We ran ωB97M-V/SMD//B3LYP-D4 with no outer waters on the neutral complex [Hf(C4H2O4)(OH)2(H2O)5] in water (dodecahedral, singlet, ligand bound by 1 carboxyl O; ligand, in any protonation state: maleate) and found that its Wiberg bond order of the Hf–O(carboxyl) bond is 0.49, its lowest Hf–OH Wiberg bond index is 0.77, its maximum Hf–OH Wiberg bond index is 0.80, its lowest Wiberg index between hafnium and an aqua ligand is 0.27 and its largest Hf–water Wiberg bond order is 0.35.